DFT results

* NaTaO₃ (sodium tantalate) (R3c, rhombohedral): PET-OMat-S (machine-learned potential) highest zone-centre vibration of the computed cell 926.5 cm⁻¹
* In₂CdF₄ (I4/mmm, tetragonal), with the lattice vectors of In₂FeF₄: r2SCAN mean distance to the nearest neighbour 2.258 Å, mean distance from the Cd site to its 6 nearest neighbours 2.153 Å